Calculated properties

When CsCl (Pm-3m) is measured, the band gap is 8.1 eV. At the HSE06 hybrid DFT level, α-cesium chloride shows a calculated band gap of 6.59 eV.
According to DFT-LDA, δ-Al3Ni2 (P-3m1) (at 4 GPa) has a calculated band gap of 0.00 eV.